Compound	System	Method	Remark	Negative of the energy of occupied level 2 relative to vacuum, counted from the highest, degenerate levels grouped [eV]	Negative of the energy of occupied level 3 relative to vacuum, counted from the highest, degenerate levels grouped [eV]	Negative of the energy of occupied level 4 relative to vacuum, counted from the highest, degenerate levels grouped [eV]	Negative of the energy of occupied level 5 relative to vacuum, counted from the highest, degenerate levels grouped [eV]	Negative of the energy of occupied level 6 relative to vacuum, counted from the highest, degenerate levels grouped [eV]	Negative of the energy of occupied level 7 relative to vacuum, counted from the highest, degenerate levels grouped [eV]
gaseous SnCl3(dmae)	name: trichloro(2-dimethylaminoethoxo)tin	G0W0@ωB97X-D3(BJ)//ωB97X-D3(BJ)	not checked against measurements	10.9	10.9	11.3	11.6	11.8	12.1
gaseous TeMe(OtBu)	name: (tert-butoxo)(methyl)tellurium	G0W0@ωB97X-D3(BJ)//ωB97X-D3(BJ)	not checked against measurements	9.7	10.7	11.5	12.6	13.1	13.2
gaseous ZnF(NH2)	name: amidofluorozinc	G0W0@ωB97X-D3(BJ)//ωB97X-D3(BJ)	not checked against measurements	13.4	13.6	14.1	16.2	18.2	18.3
gaseous AlF3(CO)	name: carbonyltrifluoroaluminium	G0W0@ωB97X-D3(BJ)//ωB97X-D3(BJ)	not checked against measurements	15.2	16.4	17.0	18.6	19.1	21.9
gaseous Al(CF3)3	name: tris(trifluoromethyl)aluminium	G0W0@ωB97X-D3(BJ)//ωB97X-D3(BJ)	not checked against measurements	14.6	15.6	16.2	17.2	19.7	20.4
gaseous TeS2	name: tellurium disulfide	G0W0@ωB97X-D3(BJ)//ωB97X-D3(BJ)	not checked against measurements	11.8	12.2	12.8	17.8	21.3	23.8
gaseous SnClBr3	name: tribromochlorotin	G0W0@ωB97X-D3(BJ)//ωB97X-D3(BJ)	not checked against measurements	11.7	12.3	13.6	13.8	17.1	24.7
gaseous SbI3	name: antimony triiodide	G0W0@ωB97X-D3(BJ)//ωB97X-D3(BJ)	not checked against measurements	9.6	10.4	11.5	12.2	17.2	21.2